First-principles data

LDA+U predicts that NiC2N2Se2 (C2/m) has a magnetic moment of 0.29 μB per atom.